Computed values

boron diffusion along the Σ5 (210)[001] symmetric tilt grain boundary in fcc rhodium by RPBE (remark: the same calculation in r2SCAN missed its lab check) => activation energy for diffusion along [001] (including any defect formation energy) 1.32 eV, activation energy for diffusion along [1-20] (including any defect formation energy) 1.83 eV, activation energy in the easiest direction minus the bulk value -0.73 eV, Q_gb,min − Q_bulk + E_seg -1.76 eV
pristine Co(0001), ordered monolayer of the phosphonic acid C10H6F17O3P (R-PO(OH)2 → RPO3* + H2, R = 1H,1H,2H,2H-perfluorodecyl), 3.81 molecules/nm², 2 per cell by rev-vdW-DF2 => tail gauche bond count 0 per cell, mean number of surface anchoring bonds 4.5 per molecule, average length of the bonds between the molecule's oxygen and surface cobalt 2.07 Å